{"formula": "MgSc₂Hf₂TiN₆", "sg": "C2/m", "xc": "r2SCAN meta-GGA", "magnetization M [μB/atom]": 0.00}
{"formula": "MgGa₂SnO₆", "sg": "R3", "xc": "HSE06 hybrid DFT", "magnetization M [μB/atom]": 0.00}